Simulation summary

crystal, theory, remark, result
single Pd adatom on a free-standing h-BN monolayer containing a single N vacancy, rev-vdW-DF2 on r2SCAN+rVV10 geometries, the same calculation in r2SCAN+rVV10 missed its lab check, "binding energy (at its deepest site, against the free atom, positive if bound) 4.69 eV; energy relative to the free atom (at the transition state for passing through) -0.86 eV; energy relative to an adatom on the pristine sheet (at its deepest site) -3.58 eV; energy relative to an adatom on the pristine sheet (at the transition state for passing through) 0.25 eV"
one Ir atom on defect-free freestanding single-layer 1H-MoSe2, r2SCAN+rVV10, this method missed its lab check, "binding energy (at its deepest site, against the free atom, positive if bound) 2.97 eV; energy relative to the free atom (at the transition state for passing through) -1.81 eV; energy relative to bulk Ir (at its deepest site) 4.61 eV; energy relative to bulk Ir (at the transition state for passing through) 5.77 eV"